Simulation summary

## ordered K2S0.5Te0.5 (space group #166)
HSE06 hybrid DFT results
volume per atom: 39.8 Å³/atom

## Ga2Al2As3Sb (space group Amm2)
PET-MAD-S 1.6 (machine-learned potential) results
volume per atom: 24.4 Å³/atom

## Hf2TiNbN4 (space group #156)
MACE-MPA-0 (machine-learned potential) results
volume per atom: 10.9 Å³/atom

## Ca2PtAu (space group #123)
HSE06 hybrid DFT results
volume per atom: 22.7 Å³/atom

## Cu2Pt (space group #227)
r2SCAN meta-GGA results
volume per atom: 12.6 Å³/atom

## ordered Sc0.25In0.5Ga0.25N (space group #156)
PET-MAD-S 1.6 (machine-learned potential) results
volume per atom: 14.3 Å³/atom

## B7P2As3Sb2 (space group #160), biaxially strained by +2.4% in the (11-20) plane
PET-MAD-S 1.6 (machine-learned potential) results
volume per atom: 14.9 Å³/atom

## Mn2FeGa (space group F-43m), -2% biaxial strain in the (001) plane
r2SCAN meta-GGA results
volume per atom: 12.4 Å³/atom